With r2SCAN meta-GGA, we obtain for orthorhombic CaIrSn2 in Cmcm, No. 63 (element: Sn) a range of ¹¹⁹Sn Mössbauer isomer shifts across sites of 0.00 mm/s and a ¹¹⁹Sn quadrupole splitting of 1.18 mm/s.